1. CdPb₃S₄ in R3m, at a pressure of 0.5 GPa: DFT (r2SCAN) (remark: without LO-TO splitting) highest-frequency Γ mode without LO–TO splitting 285 1/cm
2. Al₄Se₃O₂ in C2/m: DFT (LDA) E_form -1.41 eV per atom
3. Ta₃Ge₅As in C2: PET-MAD-S 1.6 (machine-learned potential) E_form -0.19 eV per atom
4. Hf2ZrVN4 in P-6m2: DFT-PBEsol bulk resistivity at room temperature 64.7 μΩ-cm